r2SCAN meta-GGA predicts that an O atom (neighbours Ga at 1.85 Å (which has 4 O), Zn at 2.00 Å (4 O), In at 2.06 Å (4 O); 2.88 Å from the defect) at interstitial H (charge -1; as H on metal; nearest metals Zn at 1.7 Å, In at 1.9 Å, Ga at 3.1 Å, Ga at 3.4 Å and Zn at 3.4 Å) in reduced-density amorphous InGaZnO4 (ρ = 5.53 g cm⁻³) (remark: not checked against measurements; a learned potential made the glass; usually not the lowest form at this charge; without the cell's charged background, about 0.2 eV higher per unit of positive charge; with the core hole its sign may differ) has an initial-state O 1s core-level shift (CLS) from the mean O binding energy in the defect-free film of -0.57 eV and an initial-state chemical shift of the O 1s XPS binding energy from the same atom's defect-free value of -0.56 eV. HSE06 hybrid DFT predicts that the complex formed by S at the O position and an O-site vacancy (S_O–V_O) in alpha-quartz SiO2 (spin state with total moment 1 μB for defect charge -1 and 0 μB for defect charge -2, metastable form of the defect at charge -1) (remark: the same atoms are lower as another defect; it has rearranged away from the named sites; one vibration describes it poorly; such barriers missed their lab check, and real ones can be far lower) has a ΔEb for electron capture, q = -1 (classical, from potential energy curves along the configuration coordinate) of 0.56 eV, a Marcus-theory energy barrier to electron capture, initial charge -1 of 0.26 eV and a Marcus barrier height for hole trapping at the defect with charge -2 of 1.78 eV. r²SCAN+rVV10//rev-vdW-DF2 predicts that the reaction SiH4* → SiH3* + H* on Si-terminated tetragonal MoSi2(112) precovered with 14.5 F per nm² (1.24 nm² cell) (remark: the same calculation in rev-vdW-DF2 missed its lab check on clean surfaces' barriers; the surface itself rearranges; the layer has a lower arrangement that the search missed; the barrier may be too high, as the path starts above the reactants' lowest state; the saddle has no imaginary mode on a rigid slab; the layer rearranges into a higher form than its reference, and a lower one may exist; may include a further rebuilding of the surface) has an activation energy from the adsorbed reactant of 1.13 eV. DFT (PBEsol) predicts that Zn and Zr co-doped wurtzite AlN (16.7% and 16.7% of cation sites, respectively) ((0001)-oriented film at -2% biaxial strain, single Al32Zn8Zr8N48 special quasirandom structure, monodomain) (remark: not checked against measurements) has a piezoelectric stress coefficient e33 of 1.69 C/m2, a piezoelectric stress coefficient e31 of -0.78 C/m2, a piezoelectric stress coefficient e15 of -0.51 C/m2 and a substrate-clamped piezoelectric coefficient (e31,f) of -1.52 C/m2. r²SCAN+rVV10 gives a 3-atom niobium nucleus on the surface of monolayer MoS2 (remark: this method missed its lab check; reactions weren't searched for, so a lower one may exist) an energy of a surface-bond-breaking form relative to the ground-state intact form of -2.40 eV. rev-vdW-DF2//r²SCAN+rVV10 predicts that AlN(0001), with NH2 on three in four of the top Al atoms and NH3 on the rest, after replacing 9.0 NH2 per nm² by F (1.00 nm² cell) (remark: the polar slab has an unscreened field) has a change in vacuum level on surface modification, aligned to the potential in the slab interior of 1.72 eV. rev-vdW-DF2//r²SCAN+rVV10 predicts that the reaction SnCl3* + F* + SiCl4(g) → SnCl4* + SiFCl3(g) at a top Sn atom (originally bonded to 5 O and 1 F) on fluorinated (110) surface of rutile SnO2 bearing 9.3 F atoms per nm² (cell area 1.29 nm²) (remark: not checked against measurements; a state may be metastable; sensitive to the slab's thickness; the last uptake includes an O atom's return to its site) has a ligand uptake energy (negative = exothermic) of 0.05 eV. r²SCAN+rVV10 gives the band of the rock of CH3 bonded to N (mixed with the rock of CH3 bonded to C; the lower in wavenumber of 2 such; 7 modes per cell) at the reacting site after the step Hf(NEtMe)4 → Hf(NEtMe)3* + NEtMe* on clean p(2×2)-reconstructed Si(100) surface with asymmetric dimers (simulation cell of 1.2 nm²) (remark: the product may have lower forms) a harmonic band position averaged over modes with intensities as weights of 1127 cm-1 and a vibrational wavenumber in the harmonic approximation with hydrogen exchanged for deuterium of 940 cm-1. r2SCAN meta-GGA gives cobalt on the Al sublattice at the Σ3 (111)[1-10] symmetric tilt grain boundary in RuAl with the CsCl structure (number of solute atoms per unit GB area = 3.24 nm⁻²) a shortest Co–Ru interatomic distance of 2.51 Å, a shortest Co–Al interatomic distance of 3.05 Å, a q_Bader(Co solute) of 0.32 e and a solute-induced expansion normal to the boundary (relative to the clean boundary) of -0.01 Å. DFT (PBEsol) predicts that Mg-doped polar orthorhombic ZrO2 (Pca2₁) with Mg on 3.12% of cation sites and charge-compensating vacancies on 1.56% of O sites ((001) film with εxx = εyy = -3% in the film plane, one Zr31MgO63 SQS supercell, all polar units switched together via the tetragonal phase) (remark: not checked against measurements) has a ΔEsw (switching barrier) of 32.4 meV per formula unit, an end-point energy difference of the switching path (final minus initial) at fixed dopant arrangement of 10.5 meV per formula unit and a Ps = ΔP/2 along the c axis of 59.1 μC/cm². HSE06 on r²SCAN+rVV10 geometries predicts that tetragonal (P42/nmc) ZrO2 co-doped with 12.5 at.% Sc and 12.5 at.% Ta (cation basis) (cell and ions relaxed to zero stress, single Zr24Sc4Ta4O64 SQS cell) (remark: the same calculation in r2SCAN+rVV10 missed its lab check) has a ΔE relative to the polar Pca2_1 phase of 35.4 meV per formula unit. PBE0-D3(BJ)//ωB97X-D3(BJ) predicts that the gas-phase dissociation CF3C≡CH → CF3 + C2H (parent molecule: 3,3,3-trifluoropropyne) (remark: not checked against measurements) has a bond dissociation energy D_0 of 5.30 eV. rev-vdW-DF2 gives the reaction Ir(MeCp)* + O* → Ir* + cyclo[C(CH3)(O)CHCHCHCH]* on Ir(211) (remark: this method puts whole depositions too far uphill) an energy change of the surface reaction, each species adsorbed on its own of 0.86 eV. r2SCAN meta-GGA gives the (110) APB in BN (F-43m) (laterally displaced from the ideal structure) (remark: not checked against measurements) a planar fault energy of 6168 mJ/m². CCSD(T)//ωB97X-D3(BJ) gives the SbO(OH)⁻ + OH channel of dissociative attachment to SbO(OH)2 in the gas phase (remark: not checked against measurements) a thermodynamic threshold energy at 0 K of 0.50 eV. PBE0-D3(BJ) predicts that the gas-phase reaction Zr(OMe)4(C2H4) → Zr(OMe)4 + C2H4 (remark: not checked against measurements; a ligand is only loosely held) has a DH_298 (bond dissociation enthalpy) of 11.6 kJ/mol and a reaction entropy at 298 K and 1 bar of 106 J/(mol K).